[r2SCAN meta-GGA] MgO (magnesium monoxide) (#225), Arᵢ diffusion, path: the lowest for long-range travel, charge 0 (remark: not checked against measurements): activation energy for migration = 0.49 eV
[r2SCAN meta-GGA] V₂AlC (vanadium aluminium carbide) (#194), K diffusion by exchange with a vacancy, substitutional on the Al site, paired with V_Al (remark: not checked against measurements; activation energies built on it missed their lab check): activation energy for migration within the (001) plane = 1.44 eV, E_saddle,max (solute hops) − E_min (solute–vacancy pair) = 1.44 eV
[DFT (PBEsol)] hafnon (hafnium(IV) silicate), Moᵢ diffusion, path: the lowest for long-range travel along one line, charge +2 (remark: not checked against measurements): activation energy for migration = 1.03 eV, ΔVm (> 0 if the migration barrier rises under compression) = 2.4 Å³
[DFT (PBEsol)] zincblende aluminium arsenide (#216), Siᵢ diffusion, path: the lowest for long-range travel, charge +2 (remark: not checked against measurements): activation energy for migration = 1.42 eV, ΔVm (> 0 if the migration barrier rises under compression) = 7.6 Å³, rate of change of the diffusion barrier with equibiaxial tensile strain in the (001) plane = -34 meV/%, smallest signed change in migration barrier per unit tensile strain over all orientations, uniaxial stress along [110] = -46 meV/%, highest change in migration barrier per unit tensile strain over all orientations, uniaxial stress along [110] = 12 meV/%
[PBEsol on r2SCAN geometries] Ni3Si (Pm-3m), Nb migration by the vacancy mechanism, on Ni's site, paired with a vacancy of Ni (remark: not checked against measurements; an upper bound; activation energies built on it missed their lab check): activation energy for migration in three dimensions = 1.09 eV, E_saddle,max (solute hops) − E_min (solute–vacancy pair) = 0.30 eV
[r2SCAN meta-GGA] diffusion of the pair of substitutional Cu and a vacancy on Si sites along the (211) twin boundary in C11b MoSi2 (remark: not checked against measurements): migration activation energy Ea,m parallel to [12̄0] = 1.50 eV, migration activation energy Ea,m parallel to [215̄] = 1.75 eV, excess migration barrier over bulk for the easiest direction = 0.91 eV
[r2SCAN meta-GGA] wurtzite beryllium monoxide, Ruᵢ diffusion, path: the lowest for long-range travel within one plane, charge +1 (remark: not checked against measurements): activation energy for migration = 1.19 eV
[r2SCAN meta-GGA] Ta₄N₃ (#139), Liᵢ diffusion, vacancy-ordered B1 superstructure (remark: not checked against measurements; the ideal crystal is unstable in this method): activation energy for migration within the (001) plane = 1.48 eV, activation energy for migration in three dimensions = 2.28 eV, formation energy of the highest transition state for Li migration, referenced to bulk Li = 5.44 eV
[r2SCAN meta-GGA] Ru₂Al₃ (#139), Pt diffusion by exchange with a vacancy, from substitutional Pt on the Al sublattice plus an Al vacancy, the most stable pair having Pt on an Ru site (remark: not checked against measurements; an upper bound; activation energies built on it missed their lab check): activation energy for migration within the (001) plane = 1.58 eV, Em (3D), upper bound = 3.08 eV, E_saddle,max (solute hops) − E_min (solute–vacancy pair) = 0.63 eV
[optB86b-vdW on r2SCAN geometries] RhAl (Pm-3m), Ir migration by the vacancy mechanism, starting from Ir on Al's site and a vacancy of Al, whose lowest pair has Ir moved to Rh's site (remark: not checked against measurements; an upper bound; activation energies built on it missed their lab check): activation energy for migration in three dimensions = 2.15 eV, E_saddle,max (solute hops) − E_min (solute–vacancy pair) = 1.78 eV
[optB86b-vdW on r2SCAN geometries] TiB₂ (titanium diboride) (#191), Beᵢ diffusion (remark: not checked against measurements): activation energy for migration within the (001) plane = 0.44 eV, activation energy for migration in three dimensions = 1.23 eV, relative energy of the true interstitial configuration, referenced to the most stable configuration with the atom on a host site = 0.15 eV, diffusion barrier between interstitial sites, excluding paths that rest on a host atom's site = 0.29 eV
[optB86b-vdW on r2SCAN geometries] RuAl (ruthenium monoaluminide) (#221), Bi diffusion by exchange with a vacancy, substitutional on the Ru site, paired with V_Ru (remark: not checked against measurements; an upper bound; activation energies built on it missed their lab check): activation energy for migration in three dimensions = 2.37 eV, E_saddle,max (solute hops) − E_min (solute–vacancy pair) = 1.72 eV